DFT results

r2SCAN+rVV10 gives the reaction Ti(NMe2)4 → Ti(NMe2)3* + NMe2* (dissociative adsorption) on bare Mo(110) (1.12 nm² cell) a Bader charge of the reacting Mo atom at the transition state of 0.02 e, a Bader charge of the reacting Ti atom at the transition state of 1.73 e and a Bader charge of the reacting N atom at the transition state of -1.20 e.